{"formula": "(01-11) surface of hexagonal (P-3m1) La2O3", "case": "with water at a chemical potential of -1.5 eV from a free molecule's energy at 0 K, lowest termination found", "xc": "r2SCAN+rVV10", "remark": "this method missed its lab check", "surface energy [J/m²]": 0.87}
{"formula": "(100) surface of rock salt (Fm-3m) GaN", "case": "bare, lowest termination found", "xc": "r2SCAN+rVV10", "remark": "not checked against measurements", "surface energy [J/m²]": 1.40}